First-principles data

Q: What does GGA-PBEsol give for a neutral Cu interstitial in Cs2Cu3HfF12 in R-3m (36-atom cell) (remark: not the ground state)?
A: The total magnetization of the cell is 5 μ_B and the maximum local spin moment is 0.656 μ_B.

Q: What does r2SCAN+D3(BJ) give for a 2D sheet of Hf3Zr2S2Se8 in No. 8 (1 ML)?
A: The ionization potential (IP) is 6.0 eV.

Q: What does HSE12 give for the (010) facet of Ag2CuZn3 in No. 65 (film thickness 6.3 Å)?
A: The workfunction is 4.4 eV.

Task: estimate the r²SCAN result for the (010) surface of Au2GeBi2 in P-1 (12.0 Å film).
Answer: workfunction 4.1 eV

Q: What does r²SCAN give for the Pb_In defect (site 2 of 2) in In2GaP3 in No. 146 (site fraction 1/16)?
A: The substitution energy E_sub is 1.8 eV.

Q: What does HSE give for the V_Sb (q = 0) defect in HfSbTe in No. 12 (30-atom supercell)?
A: The electronic density of states near the Fermi level (within about 0.4 eV) is 0.233 states/eV per atom.

Q: What does r²SCAN give for Ti4Mn3Fe in No. 123 (remark: doubtful)?
A: The a is 3.005 Å and the c is 12.01 Å.

Q: What does LDA give for Nb4Co2Ag in No. 65?
A: The average volume per atom is 15 Å^3/atom.

Task: estimate the r2SCAN+SOC result for the Zr_Hf (q = 0) defect in ordered Hf0.5Zr1.5N in No. 164 (36-atom supercell).
Answer: electronic density of states near the Fermi level (within about 0.4 eV) 0.678 states/eV per atom

Q: What does HISS give for the Cu_Ga defect in Ba5Ga2Al3Sn in No. 187 (site fraction 1/6)?
A: The electronic density of states near the Fermi level (within about 0.4 eV) is 0.280 states/eV per atom.

Q: What does GGA-PBEsol give for the (010) facet of B4PAs2Sb in No. 8 (film thickness 5.1 Å) (remark: doubtful)?
A: The workfunction is 5.5 eV.

Q: What does rVV10 give for SnSSe in No. 15?
A: The directionally averaged hole effective mass (harmonic mean) is 0.538 m_e.

Q: What does HSEsol give for Hg2Zn2SeTe3 in No. 156?
A: The computed min. direct gap is 0.211 eV.

Q: What does r²SCAN give for Mg2Ni3As in No. 194?
A: The electronic density of states near the Fermi level (within about 0.4 eV) is 0.492 states/eV per atom.

Task: estimate the MACE-MPA-0 (machine-learned potential) result for Zn3CoF8 in No. 12.
Answer: average volume per atom 12 Å^3/atom

Task: estimate the r²SCAN result for the Sn_Mg defect in Mg2WPd9 in No. 123 (site fraction 1/8).
Answer: substitution energy E_sub -0.2 eV